| crystal | symmetry | system | theory | remark | result |
|---|---|---|---|---|---|
| diamond-cubic Ge | Fd-3m | vacancy of Ge next to interstitial O, in its lowest form at each charge | HSE | - | trap level Et − Ev (−/2−) 0.59 eV; rate of change with pressure of ET − EV for the (-1/-2) level 20 meV/GPa; pressure derivative of the (-1/-2) level depth below the conduction-band minimum 31 meV/GPa |
| an adatom of Ge on free-standing monolayer 2H-MoS2 | - | - | r2SCAN+rVV10 | such values missed their lab check | trap level Et − Ev (2+/+) 0.05 eV; trap depth Ec − Et (2+/+) 1.72 eV; charge-state transition energy E(+2/+1) on the absolute vacuum scale -6.11 eV; trap level Et − Ev (+/0) 0.89 eV; trap depth Ec − Et (+/0) 0.88 eV; charge-state transition energy E(+1/0) on the absolute vacuum scale -5.27 eV |
| wurtzite AlN | - | Pt_Al | HSE | spin-orbit coupling matters here, and is left out; less sure for a partly filled d or f shell; the host's gap may be too narrow | trap level Et − Ev (2+/+) 0.60 eV; trap depth Ec − Et (2+/+) 4.99 eV; trap level Et − Ev (+/0) 1.62 eV; trap depth Ec − Et (+/0) 3.98 eV; trap level Et − Ev (0/−) 2.82 eV; trap depth Ec − Et (0/−) 2.78 eV |
| CuAu-ordered GaAlAs2 | P-4m2 | interstitial Li, an ordered alloy | HSE06 + a hydrogenic model with r2SCAN's band mass | a lower state may be missing; this method missed its lab check | trap level Et − Ev (+/0) 1.83 eV; trap depth Ec − Et (+/0) 0.02 eV |
| H on S's site in free-standing monolayer GaS | - | - | rev-vdW-DF2 | such values missed their lab check | trap level Et − Ev (+/0) 1.13 eV; trap depth Ec − Et (+/0) 1.30 eV; charge-state transition energy E(+1/0) on the absolute vacuum scale -5.32 eV; trap level Et − Ev (0/−) 1.45 eV; trap depth Ec − Et (0/−) 0.98 eV; charge-state transition energy E(0/-1) on the absolute vacuum scale -5.00 eV |
| Sn-site Cd in free-standing 1T-SnSe2 single layer | - | - | r2SCAN+rVV10+SOC | such values missed their lab check | trap level Et − Ev (0/−) 0.69 eV; trap depth Ec − Et (0/−) 0.38 eV; charge-state transition energy E(0/-1) on the absolute vacuum scale -5.60 eV; trap level Et − Ev (−/2−) 1.29 eV; trap depth Ec − Et (−/2−) -0.21 eV; charge-state transition energy E(-1/-2) on the absolute vacuum scale -5.01 eV |
| α-quartz SiO2 | P3221 | C on Si's site next to interstitial Cu, in its lowest form at each charge | HSE | not checked against measurements | trap level Et − Ev (+/0) 4.52 eV; rate of change with pressure of ET − EV for the (+1/0) level 351 meV/GPa; pressure derivative of the (+1/0) level depth below the conduction-band minimum -246 meV/GPa |
| GaAl7N8 | Cm | Ta on Al's site, an ordered alloy, on the 4b site with 4 N neighbours at a mean 1.89 Å | r2SCAN with HSE06 band edges | spin-orbit coupling matters here, and is left out; less sure for a partly filled d or f shell; the host's gap may be too narrow | trap level Et − Ev (2+/+) 3.39 eV; trap depth Ec − Et (2+/+) 1.84 eV; trap level Et − Ev (+/0) 4.08 eV; trap depth Ec − Et (+/0) 1.14 eV |
| tetragonal TiBaO3 | - | Al_Ti | HSE | the perfect host is probably unstable at 0 K; the host's gap is unsure; not checked against measurements | trap level Et − Ev (+/−) 0.69 eV; trap depth Ec − Et (+/−) 2.67 eV |
| α-As2Se3 | - | P_i | r2SCAN+rVV10 with HSE06 band edges | a lower state may be missing; a charge may not be stable | trap level Et − Ev (+/0) 0.72 eV; trap depth Ec − Et (+/0) 1.28 eV; trap level Et − Ev (0/−) 0.86 eV; trap depth Ec − Et (0/−) 1.14 eV; trap level Et − Ev (−/3−) 1.71 eV; trap depth Ec − Et (−/3−) 0.29 eV |
| ZrHfO4 | P-1, no. 2 | Au_Hf, ordered phase of the alloy | r2SCAN with HSE06 band edges | spin-orbit coupling matters here, and is left out; less sure for a partly filled d or f shell; the host's gap may be too narrow | trap level Et − Ev (+/−) 1.47 eV; trap depth Ec − Et (+/−) 3.91 eV |
| HfO2 | P42/nmc | Sc on Hf's site | r2SCAN with HSE06 band edges | less sure for a partly filled d or f shell; the host's gap may be too narrow; this method missed its lab check | trap level Et − Ev (+/−) 1.31 eV; trap depth Ec − Et (+/−) 5.06 eV |
| BN | F-43m, no. 216 | W_B | r2SCAN with HSE06 band edges | spin-orbit coupling matters here, and is left out; less sure for a partly filled d or f shell; a charge may not be stable; the host's gap may be too narrow | trap level Et − Ev (0/−) 5.73 eV; trap depth Ec − Et (0/−) 0.06 eV |
| Ag_In in free-standing monolayer InSe | - | - | dielectric-dependent range-separated hybrid r2SCAN | the defect holds the carrier little better than the perfect sheet does; a charge is only barely stable; such values missed their lab check | trap level Et − Ev (2+/+) 0.10 eV; trap depth Ec − Et (2+/+) 3.08 eV; charge-state transition energy E(+2/+1) on the absolute vacuum scale -6.85 eV; trap level Et − Ev (+/0) 0.29 eV; trap depth Ec − Et (+/0) 2.89 eV; charge-state transition energy E(+1/0) on the absolute vacuum scale -6.66 eV |
| ceria (CeO2) | Fm-3m | Ba on Ce's site | HSE | r2SCAN misplaces the host's 4f levels; the host's gap may be too narrow | trap level Et − Ev (2+/0) 1.20 eV; trap depth Ec − Et (2+/0) 2.43 eV; trap level Et − Ev (0/2−) 1.39 eV; trap depth Ec − Et (0/2−) 2.24 eV |
| C | Fd-3m, no. 227 | V_C-Ge_C complex, net magnetization 1 μB (q = +1), 2 μB (q = 0) | r²SCAN | this method missed its lab check | trap level Et − Ev (+/0) 0.20 eV; trap depth Ec − Et (+/0) 4.16 eV |